- AlN (aluminum nitride), cadmium atom occupying an aluminum lattice site, charge +1, spin 1, about C1 symmetry, nucleus: Al with 4 N at 1.87 to 1.89 Å, 1.89 Å from the atom with the most spin, the higher in isotropic coupling's size of 2 such: DFT-HSE06 (remark: the isotropic part lacks core polarization) ²⁷Al isotropic hyperfine coupling constant -14.5 MHz, ²⁷Al dipolar hyperfine coupling b (A$_{∥}$ = a$_{iso}$ + 2b) 0.69 MHz
- H at a subsurface interstitial site of Ru(10$\bar{1}$1), the most weakly bound atom of an adsorbed layer of 10.6 H atoms/nm² (7 per cell), with the others left on the surface, most stable site 2.15 to 4.3 Å deep: rev-vdW-DF2 magnitude of the largest host-atom displacement from all H in the simulation cell 0.06 angstrom, elastic energy stored in the cell's host lattice by all its hydrogen atoms 0.17 eV
- single germanium atom on the (110) face of rhodium: r2SCAN+rVV10 (remark: this method missed its lab check on barriers; the slab's magnetism may be an artefact) lowest hopping diffusion barrier 0.300 eV, E$_{a}$ for hopping along the second-fastest diffusion direction 1.192 eV, activation barrier for atomic exchange between the adatom and the surface layer 0.742 eV
- non-crystalline In–Ga–Zn oxide with [In]:[Ga]:[Zn] = 1:4:1, Ga atom (bonded to 5 O; 3.49 Å from the defect) at an O vacancy holding two H (charge 0; as two H on metals; the missing O was bonded to 3 Ga and 1 Zn; nearest metals Ga at 1.7 Å, Ga at 2.0 Å, Ga at 2.4 Å, Zn at 2.7 Å and Ga at 3.5 Å): DFT-r2SCAN (remark: not checked against measurements; a learned potential made the glass; with the core hole its sign may differ) initial-state ΔBE(Ga 1s) vs. the Ga mean in the defect-free film -0.23 eV, defect-induced initial-state shift in the Ga 1s binding energy of the same atom 0.03 eV
- low-density amorphous InGaZnO$_{4}$ (5.24 g/cm³), O atom (bonded to 1 In and 2 Zn; 3.72 Å from the defect) at interstitial H (charge +1; as a hydroxyl; nearest metals Zn at 2.5 Å, Zn at 2.6 Å, Ga at 3.3 Å, Zn at 3.4 Å and In at 3.4 Å): LAK on r2SCAN geometries (remark: such values missed their lab check; a learned potential made the glass; includes a lasting rearrangement of the glass) ¹⁷O C_Q 4.52 MHz
- loss of neutral Me-amd from TaCl$_{4}$(Me-amd) by dissociative electron attachment in the gas phase, forming TaCl$_{4}$⁻, Me-amd: N,N'-dimethylacetamidinato: PBE0-D3(BJ)//ωB97X-D3(BJ) (remark: not checked against measurements; a ground state's spin is unsure) 0 K thermochemical threshold energy 2.20 eV
- hydroxyl-terminated hexagonal La$_{2}$O$_{3}$(0001) with a surface OH density of 10.0 nm⁻², O atom (in C6H17N2OZr; bonded to H and Zr, and to La of the surface; accepting an H bond from O) of the adsorbed product of the step O-Zr(NEtMe)3* + H2O → O-Zr(NEtMe)2(OH)* + HNEtMe (earlier: Zr(NEtMe)4 binds at O-H and loses NEtMe as HNEtMe), coverage 0.83 per nm²: r2SCAN on r2SCAN+rVV10 geometries (remark: one of several forms of this termination; the surface is metastable, as it has a lower form; the product may have lower forms; a little less sure, as it converged slowly) final-state Bader charge of O, including the core-hole charge -0.82 e, number of electrons gained by the adsorbate on core-hole formation from Bader analysis, which overestimates the charge transfer 0.17
- V_O near the a-ZrO$_{2}$/a-SiO$_{2}$ interface, 5.6 Å into the amorphous SiO2 from interface 2, at a site bonded to 2 Si, Fermi level at the VBM of amorphous ZrO2, against O2 molecules: DFT-HSE06 (remark: one site in one model; includes a wider rearrangement of the stack; not checked against measurements) E$_{form}$(q = +1) 2.69 eV
- reaction MoO2(acac)2* → MoO(acac)2* + O* on Mo(111), acac: acetylacetonate: r2SCAN+rVV10//rev-vdW-DF2 (remark: the same calculation in rev-vdW-DF2 missed its lab check; only an estimate, as no saddle converged) activation energy from the adsorbed reactant 0.49 eV, E$_{a}$,app (from the gas-phase reactant) -7.33 eV
- Y- and H-doped o-HfO$_{2}$ (Pca2₁), Y on 6.25% of cation sites and H on 3.12% of anion sites, stress-free, one quasi-random Hf30Y2O62H2 cell, single domain, axis 1 the long one and 3 along the polarization as counted from fluorite: DFT-r2SCAN (remark: not checked against measurements) piezoelectric tensor component e$_{33}$ -1.22 C/m², piezoelectric tensor component e$_{31}$ -1.67 C/m², piezoelectric tensor component e$_{32}$ -1.40 C/m², piezoelectric tensor component e$_{15}$ -0.25 C/m², piezoelectric tensor component e$_{24}$ 0.58 C/m²
- SiCl$_{4}$* on Co/Si-terminated CoSi(100) bearing 3.2 pre-adsorbed N,N′-dimethylacetamidinate (Me-amd) ligands per nm², 1.56 nm² cell, Me-amd: N,N'-dimethylacetamidinate: RPBE//rev-vdW-DF2 (remark: the same calculation in rev-vdW-DF2 missed its lab check on clean surfaces; the layer has a lower arrangement that the search missed) E$_{ads}$ (negative if bound) -0.02 eV
- ZrO$_{2}$ in the antipolar Pbca structure, dual-substituted on the cation sublattice with 6.25% Ge and 6.25% Sn, stress-free, one quasi-random Zr28Ge2Sn2O64 cell: DFT-PBEsol (remark: not checked against measurements) calculated energy band gap (counting any defect levels) 3.26 eV